Computed values

| Formula | Space group | Case | Functional | Remark | Result |
|---|---|---|---|---|---|
| Pt3Se4Te2 | P-3m1 | P-3m1 order with 33% unlike pairs | PBE | - | calculated energy gap 0.00 eV |
| As$_{3}$In$_{4}$P | #215 | - | LDA | doubtful | lowest optical phonon frequency at Γ (imaginary shown as negative) 51.99 cm^-1 |
| Pb3Ru2S7 | C2/m | at 1 GPa | PBEsol | - | lattice parameter a 6.091 Å; lattice parameter b 6.257 Å; c 13.13 Å; D$_{calc}$ 7.182 g/cc; mean nearest-neighbour distance 2.468 Å; mean radius of the first coordination shell around the lead site 3.252 Å |
| Al2PAs | R3m | - | PBE | - | C$_{13}$ 37.32 GPa; C$_{33}$ 149.4 GPa; C$_{44}$ 38.28 GPa; VRH Poisson's ratio 0.257; empirically estimated Vickers hardness 6.543 GPa; longitudinal wave velocity of the polycrystalline aggregate 6.649 km s⁻¹ |
| Ge5C7 | P3m1 | - | rVV10 | - | volume 11.9 Å^3/atom |
| Br$_{2}$Cl$_{2}$HgMg | #8 | - | PBE+D3(BJ) | - | D$_{calc}$ 4.790 g/cc; mean nearest-neighbour distance 2.610 Å; lattice parameter a 12.48 Å; lattice parameter b 3.844 Å; c 6.725 Å; conventional unit cell angle β 101.7 ° |
| wolframite-type ScTaO4 | P2/c | -1.5% uniaxial strain along [100] | PBE | - | lattice parameter a 4.760 Å; lattice parameter b 5.787 Å; c 5.175 Å; D$_{calc}$ 6.754 g/cc; mean nearest-neighbour distance 1.967 Å; minimum distance from Sc to its nearest neighbors 2.087 Å |
| orthorhombic strontium zirconium trioxide | #62 | +1.5% biaxial strain in the (001) plane | SevenNet-l3i5+D3(BJ) (machine-learned potential) | - | strain energy 4.980 meV per atom; mean in-plane stress σ$_{∥}$ (positive = tensile) 3.759 GPa |